Calculated properties

(Y, Nb):Hf0.5Zr0.5O2, antipolar orthorhombic Pbca, Y/(all cations) = 12.5%, Nb/(all cations) = 12.5%, stress-free, one quasi-random Hf12Zr12Y4Nb4O64 cell by r2SCAN+rVV10 => unit-cell volume per cation site 33.56 Å^3
wurtzite-structure GaN containing 4.17 at.% calcium and 4.17 at.% zirconium relative to total cations, stress-free, one quasi-random Ga44Ca2Zr2N48 cell, lowest unconstrained path found for polarization reversal in 48 formula units by r2SCAN+rVV10 => transition-state cell volume normalized per cation site 23.91 Å^3, c/a ratio at the saddle point 1.631, theoretical energy gap (at the transition state) 2.0 eV
Pbca HfO2 with 6.25% Sn cation-site substitution and 3.12% uncompensated O-site vacancies, stress-free, one quasi-random Hf30Sn2O62 cell by r2SCAN+rVV10 => unit-cell volume per cation site 32.93 Å^3
wurtzite-structure Al0.75Sc0.25N containing 2.08 at.% zinc and 2.08 at.% silicon relative to total cations, stress-free, one quasi-random Al34Sc12SiZnN48 cell, uniform polarization reversal through the layered hexagonal structure by r2SCAN+rVV10 => transition-state cell volume normalized per cation site 21.36 Å^3, c/a ratio at the saddle point 1.290, theoretical energy gap (at the transition state) 2.4 eV